First-principles data

Formula, Method, Remark, Result, observed
P42/nmc ZrO2(101)/Fm-3m Ir(111) stack, r2SCAN+rVV10, an idealized interface; this method failed its lab check, inverse interface capacitance 1/C_i (ions frozen) -0.3 m²/F; additional equivalent oxide thickness (EOT) with clamped ions -0.1 angstrom, -
P63/mmc La(0001) on P-4m2 AlGaAs2(100) [zincblende (110)], r2SCAN+rVV10, -, shortest distance across the interface 2.94 angstrom; interface dipole (ID) -1.13 eV, -
Ia-3 Tm2O3(110)/R-3c LaAlO3(11-20) stack, r2SCAN+rVV10, -, work of separation (WoS) 2.44 J/m^2; shortest distance across the interface 1.88 angstrom; interface dipole (ID) -0.84 eV, -
P6/mmm YSi2(10-11) on P-3m1 SrMg2As2(0001), r2SCAN+rVV10 with HSE06 band edges, this method failed a lab check: a barrier's change between two metals on one substrate, Schottky barrier height for electrons 1.22 eV; Schottky barrier height for holes 0.63 eV, -
amorphous Hf0.7Pr0.3O1.35N0.34 on GaN, dielectric-dependent PBE0, a learned potential made the glass; 4f levels left out, calculated gate dielectric bandgap 4.380 eV, -
IrRh on an a-HfO2 substrate, r2SCAN with HSE06 band edges, a learned potential made the glass; doubtful, Schottky barrier height for holes 3.05 eV, -
Fd-3m Si(110) deposited on F-43m SiGe(110), r2SCAN+rVV10 with dielectric-dependent hybrid r2SCAN band edges, not checked against measurements, valence-band offset (Si minus SiGe) -0.44 eV; conduction-band offset (Si minus SiGe) -0.34 eV, "the interface of Si with Si0.5Ge0.5: valence band offset = 0.24 eV (Si0.5Ge0.5's edge is the higher, film, strained, on Si0.75Ge0.25 buffer, error 60 meV, in situ x-ray photoemission), conduction band offset = 185 meV, or 0.185 eV (Si0.5Ge0.5's edge is the higher, film, 298 K, strain-symmetrized superlattice, I-V transport)"
Fm-3m SrF2(110) on Fm-3m Al(110), r2SCAN+rVV10, this method missed its lab check, "out-of-plane static permittivity of the film's bulk crystal 6.49; bulk ε_∞,zz of the film material (z along the film normal) 2.18", -
P63/mmc Ho(10-11)/P3221 CaIr2P2(10-10) stack, r2SCAN+rVV10, this method failed a lab check: work of separation, work of separation (WoS) 2.95 J/m^2, -
Fm-3m PbSe(100)/Fm-3m NiO(100) stack, r2SCAN+rVV10, -, work of separation (WoS) 0.94 J/m^2; shortest distance across the interface 2.76 angstrom; interface dipole (ID) -0.55 eV, -
Bi/ZnSe(001) stack, r2SCAN with HSE06 band edges, this method failed a lab check: a barrier's change between two contacts on one III–V crystal; this method failed a lab check: a barrier's change between two nitrides or other such compounds on Si or Ge, Schottky barrier height for electrons 1.30 eV; Schottky barrier height for holes 0.99 eV, "Bi on ZnSe: Schottky barrier for electrons = 1.14 eV (300 K, n-type, highest reported value)"
Pm-3m HoMg(110)/C2/m TaSb2(20-1) stack, r2SCAN+rVV10, -, work of separation (WoS) 2.33 J/m^2; shortest distance across the interface 2.76 angstrom; work function difference (HoMg minus TaSb2) -1.12 eV, -
I41/amd YPO4(100) contacted by P-3m1 ZrTe2(0001), r2SCAN+rVV10 with HSE06 band edges, this method failed a lab check: a barrier's change between two metals on one substrate, Schottky barrier height for electrons 4.09 eV; Schottky barrier height for holes 3.78 eV, -
Hf3Rh5/Si(111) stack, r2SCAN with HSE06 band edges, this method failed its lab check, Schottky barrier height for electrons 0.62 eV; Schottky barrier height for holes 0.50 eV, -
TaN-terminated ε-Fe2N-structured Ta2N(11−21) covered by Ta(110), r2SCAN+rVV10, -, interfacial cleavage energy 4.53 J/m^2; work of adhesion (lesser of the work of separation and twice the metal surface energy) 4.53 J/m^2; equilibrium wetting angle θ_eq 54 °; vertical distance across the interface 2.27 angstrom, -
P4/mmm BaNb4O6(001)/Fm-3m KBr(100) stack, r2SCAN+rVV10, this method failed a lab check: work of separation, work of separation (WoS) 0.45 J/m^2, -